When an isolated neutral Li–Y atom pair (lowest electronic state found, relative to the separate atoms) is calculated with scalar-relativistic PBE0 (remark: not checked against measurements), the two-body interaction energy at 1.4 Å separation is 6.753 eV, the two-body interaction energy at 1.5 Å separation is 4.688 eV, the two-body interaction energy at 1.6 Å separation is 3.307 eV, the two-body interaction energy at 1.8 Å separation is 1.656 eV, the two-body interaction energy at 2 Å separation is 0.708 eV and the two-body interaction energy at 2.2 Å separation is 0.122 eV.
When an isolated neutral Rb–Ba atom pair (lowest electronic state found, relative to the separate atoms) is calculated with scalar-relativistic CCSD(T) (remark: not checked against measurements), the two-body interaction energy at 2.8 Å separation is 1.809 eV, the two-body interaction energy at 3 Å separation is 1.308 eV, the two-body interaction energy at 3.25 Å separation is 0.916 eV, the two-body interaction energy at 3.5 Å separation is 0.551 eV, the two-body interaction energy at 3.75 Å separation is 0.255 eV and the two-body interaction energy at 4 Å separation is 0.065 eV.
When an isolated neutral Ca–Ir atom pair (lowest electronic state found, relative to the separate atoms) is calculated with scalar-relativistic PBE0 (remark: not checked against measurements; lacks spin-orbit coupling, which matters here), the two-body interaction energy at 1 Å separation is 138.0 eV, the two-body interaction energy at 1.1 Å separation is 84.57 eV, the two-body interaction energy at 1.2 Å separation is 51.42 eV, the two-body interaction energy at 1.3 Å separation is 30.45 eV, the two-body interaction energy at 1.4 Å separation is 17.22 eV and the two-body interaction energy at 1.5 Å separation is 9.023 eV.
When an isolated neutral Li–Ca atom pair (lowest electronic state found, relative to the separate atoms) is calculated with scalar-relativistic r²SCAN (remark: not checked against measurements), the two-body interaction energy at 0.07 Å separation is 7770.7 eV, the two-body interaction energy at 0.1 Å separation is 4623.2 eV, the two-body interaction energy at 0.125 Å separation is 3267.9 eV, the two-body interaction energy at 0.15 Å separation is 2433.9 eV, the two-body interaction energy at 0.2 Å separation is 1493.3 eV and the two-body interaction energy at 0.25 Å separation is 984.2 eV.
We ran scalar-relativistic Hartree-Fock on an isolated neutral Mo–I atom pair (lowest electronic state found, relative to the separate atoms) (remark: not checked against measurements) and found that its two-body interaction energy at 0.35 Å separation is 8593.8 eV, its two-body interaction energy at 0.4 Å separation is 5916.7 eV, its two-body interaction energy at 0.45 Å separation is 4264.2 eV, its two-body interaction energy at 0.5 Å separation is 3176.8 eV, its two-body interaction energy at 0.6 Å separation is 1833.4 eV and its two-body interaction energy at 0.7 Å separation is 1066.4 eV.
We ran scalar-relativistic PBE0 on an isolated neutral Li–Fe atom pair (lowest electronic state found, relative to the separate atoms) (remark: not checked against measurements) and found that its two-body interaction energy at 0.3 Å separation is 705.2 eV, its two-body interaction energy at 0.35 Å separation is 476.6 eV, its two-body interaction energy at 0.4 Å separation is 334.2 eV, its two-body interaction energy at 0.45 Å separation is 242.3 eV, its two-body interaction energy at 0.5 Å separation is 180.5 eV and its two-body interaction energy at 0.6 Å separation is 105.1 eV.
When an isolated neutral Cu–Os atom pair (lowest electronic state found, relative to the separate atoms) is calculated with scalar-relativistic CCSD(T) (remark: not checked against measurements; lacks spin-orbit coupling, which matters here), the two-body interaction energy at 1.8 Å separation is 2.251 eV, the two-body interaction energy at 2 Å separation is -0.405 eV and the two-body interaction energy at 2.2 Å separation is -1.300 eV.
When an isolated pair of neutral Kr and Sn atoms (lowest electronic state found, relative to the separate atoms) is calculated with scalar-relativistic Hartree-Fock (remark: not checked against measurements), the two-body interaction energy at 2.2 Å separation is 3.234 eV, the two-body interaction energy at 2.4 Å separation is 1.702 eV, the two-body interaction energy at 2.6 Å separation is 0.908 eV, the two-body interaction energy at 2.8 Å separation is 0.488 eV, the two-body interaction energy at 3 Å separation is 0.262 eV and the two-body interaction energy at 3.25 Å separation is 0.120 eV.
When an isolated pair of neutral Na and Kr atoms (lowest electronic state found, relative to the separate atoms) is calculated with scalar-relativistic Hartree-Fock (remark: not checked against measurements), the two-body interaction energy at 1.1 Å separation is 54.88 eV, the two-body interaction energy at 1.2 Å separation is 39.83 eV, the two-body interaction energy at 1.3 Å separation is 29.04 eV, the two-body interaction energy at 1.4 Å separation is 21.02 eV, the two-body interaction energy at 1.5 Å separation is 15.08 eV and the two-body interaction energy at 1.6 Å separation is 10.74 eV.
When an isolated pair of neutral Fe and Ag atoms (lowest electronic state found, relative to the separate atoms) is calculated with scalar-relativistic MP2 (remark: not checked against measurements), the two-body interaction energy at 0.3 Å separation is 7853.7 eV, the two-body interaction energy at 0.35 Å separation is 5279.1 eV, the two-body interaction energy at 0.4 Å separation is 3672.1 eV, the two-body interaction energy at 0.45 Å separation is 2637.4 eV, the two-body interaction energy at 0.5 Å separation is 1943.5 eV and the two-body interaction energy at 0.6 Å separation is 1034.2 eV.
When an isolated pair of neutral Ti and Ni atoms (lowest electronic state found, relative to the separate atoms) is calculated with scalar-relativistic CCSD(T) (remark: not checked against measurements; less sure, as one determinant describes the pair poorly), the two-body interaction energy at 1.8 Å separation is -0.978 eV.
When an isolated neutral Y–Te atom pair (lowest electronic state found, relative to the separate atoms) is calculated with scalar-relativistic PBE0 (remark: not checked against measurements), the two-body interaction energy at 1.4 Å separation is 54.96 eV, the two-body interaction energy at 1.5 Å separation is 38.10 eV, the two-body interaction energy at 1.6 Å separation is 25.97 eV, the two-body interaction energy at 1.8 Å separation is 10.33 eV, the two-body interaction energy at 2 Å separation is 2.104 eV and the two-body interaction energy at 2.2 Å separation is -1.922 eV.